Calculated properties

At the DFT-HSE06 level, KTlCu2Br2Cl2 in #5 (remark: doubtful) shows an enthalpy of mixing ΔH_mix from the I222 end members KTlCu2Cl4 and KTlCu2Br4 of 3.621 meV atom⁻¹.